First-principles data

CaFeCoP$_{2}$ [No. 119]; rMS-RPBEl (remark: doubtful: it relaxed to a cell whose proportions differ from the given one's by over 8%); formation energy per atom -0.76 eV/atom
La2RhPtGa6 [Amm2]; DFT (r2SCAN); formation energy per atom -0.84 eV/atom
Cd$_{6}$S$_{3}$Se$_{2}$Te [No. 156]; hybrid DFT (HSE06); formation energy per atom -0.70 eV/atom
Ta$_{3}$TiRh$_{4}$ [No. 139]; DFT (r2SCAN); formation energy per atom -0.55 eV/atom
NbW$_{2}$AlN$_{4}$ [No. 156]; hybrid DFT (HSE06); formation energy per atom -0.49 eV/atom
TiPdZn$_{2}$ [No. 216]; vdW-DF; formation energy per atom -0.43 eV/atom
Mg$_{3}$Rh$_{3}$In [No. 166]; DFT (LDA); formation energy per atom -0.47 eV/atom
Rb$_{2}$PdF$_{3}$Br [No. 38]; SevenNet-0 (machine-learned potential); formation energy per atom -1.92 eV/atom